Ba3GaO (No. 62) by r²SCAN+rVV10 => elastic constant C11 58.5 GPa, elastic constant C12 26.8 GPa, elastic constant C13 24.9 GPa, elastic constant C22 54.7 GPa, elastic constant C23 29.4 GPa, elastic constant C33 61.5 GPa
Sn3Te3Se (No. 11) by r²SCAN+rVV10 => elastic constant C46 0.1 GPa